First-principles data

With HSE06-D3(BJ)//r²SCAN+rVV10 with a ωB97M-V cluster correction, we obtain for the reaction BCl3(g) → BCl2* + Cl* (dissociative adsorption) at the two atoms of one dimer (bare Si and bare Si) on (001)-oriented Si with an otherwise Cl-saturated 2×1 surface reconstruction (cell area 2.36 nm²) (remark: not checked against measurements) an initial-state adsorption energy ΔE$_{ads}$ (negative if energetically favourable) of -0.37 eV and a reaction energy ΔE$_{r}$ with respect to the isolated reactants of -2.33 eV.

Calculations on the etch step (*O)2Si(OH)2 + H3PO4(g) → (*O)Si(OH)2(OPO(OH)2) + *OH (H3PO4 breaking the Si-O back bond) on α-quartz SiO2(0001) with 9.7 geminal silanols per nm² (1.44 nm² cell) with RPBE//r²SCAN+rVV10 (remark: not checked against measurements) yield a binding energy of the reactant to the surface (negative if bound) of -0.37 eV, a ΔE$_{rxn}$ from isolated reactants to product of 1.09 eV and a reaction energy from separated reactants to product at the most favorable site found of 0.40 eV.